[SCAN] purple gold (AuAl2), under biaxial strain of +1% in the (111) plane: density of states within about 0.2 eV of the Fermi level = 0.294 states/eV per atom, mean Fermi velocity = 11.13 10⁵ m/s, energy relative to the unstrained cell = 2.181 meV/atom, mean in-plane stress, positive in tension = 2.047 GPa
[LDA] PbNbF6 (Fm-3m) (remark: without LO-TO splitting): top optical phonon = 629 cm-1
[MS1] Ag-Cu-Au compound AgCu3Au3 (I4mm, no. 107): density of states within about 0.2 eV of the Fermi level = 0.288 states/eV per atom
[GGA-PBEsol] SrMgSn2Se4 (strontium magnesium tin selenide) (Cmmm, no. 65), under biaxial strain of -1.5% in the (100) plane: reflectance at 589 nm = 50.94 %, refractive index at 589 nm = 3.382, extinction coefficient at 589 nm = 2.894, refractive index at 193 nm = 1.524, extinction coefficient at 193 nm = 2.029
[r²SCAN] SbNiCl6 (R-3, no. 148), pressurized to 3 GPa: volume = 21.5 Å³/atom
[HSE] WRh2Al (P4/mmm), +1% biaxial strain in the (100) plane: density of states within about 0.2 eV of the Fermi level = 0.205 states/eV per atom, mean Fermi velocity = 8.675 10⁵ m/s, energy relative to the unstrained cell = 4.870 meV/atom, mean in-plane stress, positive in tension = 5.681 GPa
[HSE] B1 zinc monoxide (remark: doubtful): hole mass (harmonic mean over directions) = 0.754 m_e; vs measured: ZnO (wurtzite, P63mc): hole mass = 0.59 m_e
[r²SCAN] ZrNb3C2P2 (P3m1, no. 156): theoretical band gap = 0.00 eV
[GGA-PBEsol] Sr2VSe4 (strontium vanadium selenide) (I4/mmm, no. 139): density of states within about 0.2 eV of the Fermi level = 0.459 states/eV per atom, spin polarisation near the Fermi level = 78.51 %, largest spin moment on one atom = 0.949 μB
[GGA-PBEsol] Co2Pt2PdNi (P4mm), -1.5% biaxial strain in the (001) plane: volume = 12.6 Å³/atom
[rVV10] C14H12N2S4 (P-1, no. 2) (remark: doubtful: the cell isn't fully relaxed): energy of formation = -0.05 eV/atom
[r2SCAN+SOC] Y-Sn compound YSn2 (I41/amd, no. 141): volume = 28.5 Å³/atom